Crystal	Symmetry	Case	Method	Result	observed
In2V2O7	Fd-3m	-	r2SCAN+U	calculated density 6.18 g cm⁻³; energy relative to competing phases 69 meV/atom	-
Ni3Cu7	C2/m	-	r2SCAN+rVV10	calculated density 9.42 g cm⁻³; energy relative to competing phases 38 meV/atom; cohesive energy of the solid 4.33 eV/atom; DOS at EF 0.51 per eV per atom	-
MgZnSeS	R3m	-	r²SCAN	calculated density 3.67 g cm⁻³; energy relative to competing phases 25 meV/atom; cohesive energy of the solid 3.40 eV/atom	-
NiAgIn4	P4/mmm	-	r²SCAN	calculated density 8.02 g cm⁻³; energy relative to competing phases 9 meV/atom; cohesive energy of the solid 2.97 eV/atom; DOS at EF 0.36 per eV per atom	-
LaAg2Bi2	Cmcm	-	r2SCAN+rVV10	calculated density 9.90 g cm⁻³; energy relative to competing phases 30 meV/atom; cohesive energy of the solid 3.64 eV/atom; DOS at EF 0.26 per eV per atom	-
Li3ReN3	P21/c	-	r²SCAN	calculated density 5.10 g cm⁻³; energy relative to competing phases 98 meV/atom; cohesive energy of the solid 4.47 eV/atom	-
Ti5Sn3	P63/mcm	-	r²SCAN	calculated density 6.51 g cm⁻³; energy relative to competing phases -1 meV/atom; cohesive energy of the solid 4.54 eV/atom; DOS at EF 0.68 per eV per atom	-
Sr2ZrN2	P-3m1	-	vdW-DF-cx	calculated density 5.10 g cm⁻³; energy relative to competing phases 83 meV/atom; DOS at EF 0.36 per eV per atom	-
Tb2Ag2Zn15	R-3m	-	r²SCAN	calculated density 8.36 g cm⁻³; energy relative to competing phases -2 meV/atom; DOS at EF 0.35 per eV per atom	-
Th8MgC5	C2/m	-	r²SCAN	calculated density 9.87 g cm⁻³; energy relative to competing phases 14 meV/atom; cohesive energy of the solid 6.55 eV/atom; DOS at EF 0.71 per eV per atom	-
Hg3S2F2	I213	-	r2SCAN+rVV10	calculated density 8.83 g cm⁻³; energy relative to competing phases -61 meV/atom; cohesive energy of the solid 2.37 eV/atom	density 8.68 g/cm³ (cubic, calculated from lattice parameter, X-ray density)
Zn15SnSi16As16P16	C2	no spin	r2SCANh	calculated density 4.14 g cm⁻³	-
AuHf12Sn3O32	P1	-	r²SCAN	calculated density 9.10 g cm⁻³; energy relative to competing phases 68 meV/atom; cohesive energy of the solid 6.90 eV/atom	-
BaRhAs	P213	-	r2SCAN+rVV10	calculated density 7.09 g cm⁻³; energy relative to competing phases -70 meV/atom; cohesive energy of the solid 4.73 eV/atom; DOS at EF 0.26 per eV per atom	-
YFe10Si2	C2/m	-	r²SCAN	calculated density 6.96 g cm⁻³; energy relative to competing phases 43 meV/atom; cohesive energy of the solid 4.81 eV/atom; DOS at EF 0.70 per eV per atom	-
Sc2RuAu	Fm-3m	-	r2SCAN+rVV10	calculated density 9.21 g cm⁻³; energy relative to competing phases 83 meV/atom; cohesive energy of the solid 5.44 eV/atom; DOS at EF 0.53 per eV per atom	-